DFT results

trigonal Ga2S2Se (No. 164) was studied in PBE+D3(BJ), where its mean atomic volume equals 22.7 Å3/atom. Within PET-MAD-S 1.6+D3(BJ) (machine-learned potential), Ga3PAs2 (P63mc) is found to have an E_rel (reference: P3m1 ordering, 17% unlike pairs) of 1.503 meV per atom.